Calculated properties

We ran PET-MAD-S 1.6 (machine-learned potential) on TiV2C3 (space group Immm) and found that its average volume per atom is 9.3 Å3/atom.
We ran PBEsol on the (110) surface of CrB-type YGe (space group Cmcm) (12.0 Å film) and found that its work function φ is 2.48 eV.
We ran PBE+D3(BJ) on InAlSe2Te (space group No. 8) and found that its electronic density of states near the Fermi level (within about 0.2 eV) is 0.137 states/eV per atom.
We ran PBE on Cu4OSe (110) (space group No. 215) (d_slab = 9.9 Å) and found that its work function φ is 5.06 eV.
We ran PW91 on L10 AuAg (101) (space group No. 123) (d_slab = 9.6 Å) and found that its computed bandgap energy is 0.00 eV.
When the (010) surface of Mg2Zn4S3Te3 (space group Cm) (12.4 Å film) is calculated with r²SCAN, the computed bandgap energy is 2.27 eV.
When VMnP (100) (space group No. 129) (d_slab = 8.7 Å) is calculated with PBE (remark: doubtful), the mean NN distance is 2.342 angstrom, the separation of the film's two opposite outermost atomic planes is 7.381 angstrom and the shortest nearest-neighbor distance is 2.285 angstrom.
We ran PET-OMAD-S (machine-learned potential) on Ge substituting for Al (next to 6 Al, 2 Cu and 3 Ni) in NiCuAl3 (space group P3m1) (1 in 18) and found that its ΔE_sub is 0.62 eV.
When MgCdCr4Se8 (space group No. 216) is calculated with PBEsol, the K0 is 74 GPa.
We ran PBE+D3(BJ) on a Sb atom occupying a Ta lattice site in TaNbSSe3 (space group No. 156) (1 of 4 replaced) and found that its ΔE_sub is 3.51 eV.
When a neutral missing N atom in rock-salt HfN (space group No. 225) (in the nitrogen-rich limit, using a cell of 32 atoms) is calculated with PBEsol (remark: doubtful: it includes the strain energy of another functional's geometry), the ΔEf is 3.54 eV.
We ran r²SCAN on Pb substituting for Ti (next to 2 C and 4 N) in Ti2CN (space group Pmmn) (6.25% Pb) and found that its electronic density of states near the Fermi level (within about 0.4 eV) is 0.303 states/eV per atom.
We ran MACE-MPA-0 (machine-learned potential) on Sn2SSe (space group No. 166) and found that its formation energy from the elements is -0.42 eV per atom.
We ran PBE on a neutral Zr self-interstitial in ZrTi3O8 (space group No. 6) (24-site supercell) and found that its maximum host-atom displacement is 0.457 angstrom.
We ran PBEsol on the (010) surface of Au2Ag (space group Immm) (4.1 Å film) and found that its electronic density of states near the Fermi level (within about 0.2 eV) is 0.327 states/eV per atom.
When KNaH2Se2 (space group No. 6) is calculated with r²SCAN, the reciprocal of the direction-averaged inverse hole effective mass is 0.814 m_0.